We ran transition-state theory on r2SCAN+rVV10 on the reaction C2H3O2* + H* → CH4 + CO2* at a full inhibitor layer of acetic acid (bound by AcOH + NH2* → C2H3O2* + NH3; 4.3 per nm²) on amorphous Si3N4 with 4.3 NH2 and 4.3 NH per nm² (1.16 nm² cell) (remark: this method missed its lab check on layers' densities and losses; its edge-sharing tetrahedra may be unusually reactive; one patch of a glass that a learned potential made; the slab has a lower form; with estimated vibrations) and found that its log10 of the prefactor of the forward reaction in s⁻¹ (250 °C) is 13.2 and its log10 of the rate constant of the forward reaction in s⁻¹ (250 °C) is -22.2.
When the reaction C4H10N* → C4H8 + NH2* at a full inhibitor layer of butylamine (bound by BuNH2 → C4H10N* + ½ H2; 5.9 per nm²) on clean molybdenum (110) surface (1.54 nm² periodic slab model) is calculated with transition-state theory on r2SCAN+rVV10 (remark: this method missed its lab check on layers' densities and losses; a lower path may exist; with estimated vibrations), the log10 of the prefactor of the forward reaction in s⁻¹ (250 °C) is 14.0 and the log10 of the rate constant of the forward reaction in s⁻¹ (250 °C) is -0.8.
We ran transition-state theory on r2SCAN+rVV10 on the reaction C4H7O2* + H* → C3H8 + CO2* at a full inhibitor layer of butanoic acid (bound by nPrCOOH + OH* → C4H7O2* + H2O; 4.5 per nm²) on amorphous Al2O3 with 7.2 OH per nm² (1.11 nm² cell) (remark: this method missed its lab check on layers' densities and losses; one patch of a glass that a learned potential made; the slab has a lower form; with estimated vibrations) and found that its log10 of the prefactor of the forward reaction in s⁻¹ (250 °C) is 13.2 and its log10 of the rate constant of the forward reaction in s⁻¹ (250 °C) is -10.1.